Simulation summary

Task: estimate the r2SCAN result for a nanosheet of MoAsF (R3m, rhombohedral) (1-layer slab) (remark: doubtful: it includes the strain energy of another functional's geometry).
Answer: energy of formation -1.0 eV per atom

Task: estimate the PET-MAD-S 1.6 (machine-learned potential) result for ordered HgSe0.25S0.75 (P-43m, cubic).
Answer: energy of formation -0.2 eV per atom

Q: What does SevenNet-l3i5 (machine-learned potential) give for Fe2Co3Ni3 (P-4m2, tetragonal)?
A: The energy of formation is -0.1 eV per atom.

Q: What does PBE give for Au3Bi (Pmmn, orthorhombic)?
A: The energy of formation is 0.0 eV per atom.

Q: What does r2SCAN give for CaCd2P2 (P-3m1)?
A: The energy of formation is -0.7 eV per atom.

Q: What does PBEsol+D3(BJ) give for LiCu3 (I4/mmm, tetragonal) (remark: doubtful: it includes the strain energy of another functional's geometry)?
A: The energy of formation is 0.0 eV per atom.

Task: estimate the PBEsol result for TiSn2S6 (C2/m, monoclinic) (remark: doubtful: it includes the strain energy of another functional's geometry).
Answer: energy of formation -0.7 eV per atom

Task: estimate the PBE+D3(BJ) result for In4Al2As3Sb3 (Cm, monoclinic) (remark: doubtful: it includes the strain energy of another functional's geometry).
Answer: energy of formation -0.1 eV per atom

Task: estimate the revPBE result for In3Sn (I4/mmm).
Answer: energy of formation 0.0 eV per atom

Task: estimate the PBE result for WGeSi (Cmcm, orthorhombic).
Answer: energy of formation -0.1 eV per atom

Task: estimate the PBE result for CdHg5S6 (Pm, monoclinic).
Answer: energy of formation -0.2 eV per atom

Task: estimate the PBEsol result for In6AlP2As5 (Cm, monoclinic).
Answer: energy of formation -0.2 eV per atom

Q: What does PBEsol give for ordered Ga0.6Al0.4Sb (Imm2, orthorhombic) (remark: doubtful: it includes the strain energy of another functional's geometry)?
A: The energy of formation is -0.1 eV per atom.

Q: What does PET-OMat-S (machine-learned potential) give for ordered ZnSn0.5Ge0.5N2 (Pc, monoclinic)?
A: The energy of formation is -0.1 eV per atom.

Task: estimate the PET-OMat-S (machine-learned potential) result for ordered InP0.5As0.5 (P3m1, trigonal).
Answer: energy of formation -0.2 eV per atom

Q: What does LDA give for SnBiSbS4 (R3m, rhombohedral)?
A: The energy of formation is -0.4 eV per atom.

Q: What does PBEsol give for Cs2PbSnI3Cl3 (Pmmm, orthorhombic) (remark: doubtful: it includes the strain energy of another functional's geometry)?
A: The energy of formation is -1.3 eV per atom.

Q: What does r2SCAN give for ordered Sn0.5Ge0.5SSe (Pm, monoclinic) (remark: doubtful: it includes the strain energy of another functional's geometry)?
A: The energy of formation is -0.3 eV per atom.

Task: estimate the MACE-MPA-0 (machine-learned potential) result for ordered Sn0.5Ge0.5O2 (I-4m2, tetragonal).
Answer: energy of formation -1.7 eV per atom

Task: estimate the PBEsol result for Sc3GaBAlN6 (Cm).
Answer: energy of formation -1.2 eV per atom

Q: What does MACE-MPA-0+D3(BJ) (machine-learned potential) give for Cd3HgCl5Br3 (Cm)?
A: The energy of formation is -1.1 eV per atom.

Q: What does r2SCAN+D3(BJ) give for Sc2AlN3 (C2/m, monoclinic) (remark: doubtful: it includes the strain energy of another functional's geometry)?
A: The energy of formation is -1.9 eV per atom.

Task: estimate the PBE result for a nanosheet of Sn2GeTe6.
Answer: energy of formation 0.0 eV per atom

Q: What does LDA give for SnPt2Se6 (P-3m1, trigonal) (remark: doubtful: it relaxed to a cell whose proportions differ from the given one's by over 8%)?
A: The energy of formation is -0.4 eV per atom.

Task: estimate the PET-MAD-S 1.6 (machine-learned potential) result for ordered Ga0.5Al0.5N (P3m1, trigonal).
Answer: energy of formation -1.2 eV per atom

Task: estimate the LDA result for NaYO2 (R-3m, rhombohedral) (remark: doubtful: it includes the strain energy of another functional's geometry).
Answer: energy of formation -3.1 eV per atom

Q: What does LDA give for spinel Hf3N4 (remark: doubtful: it includes the strain energy of another functional's geometry)?
A: The energy of formation is -2.0 eV per atom.

Q: What does WC give for tetragonal GeAs (remark: doubtful: it includes the strain energy of another functional's geometry)?
A: The energy of formation is 0.0 eV per atom.

Q: What does PBEsol give for ordered W0.5Mo0.5Si2 (Cmmm, orthorhombic)?
A: The energy of formation is -0.5 eV per atom.

Q: What does PET-MAD-S 1.6 (machine-learned potential) give for CaLaSn (P6_3/mmc, hexagonal)?
A: The energy of formation is -0.7 eV per atom.

Task: estimate the PBE result for Sr2HfSnO6 (I4/m) (remark: doubtful: it includes the strain energy of another functional's geometry).
Answer: energy of formation -2.8 eV per atom

Task: estimate the r2SCAN result for ordered PtGe0.5Si0.5 (Cm, monoclinic) (remark: doubtful: it includes the strain energy of another functional's geometry).
Answer: energy of formation -0.6 eV per atom